{"formula": "ZrPtSSe3", "sg": "Cm, No. 8", "xc": "rVV10", "V/N [Å3/atom]": 23.7}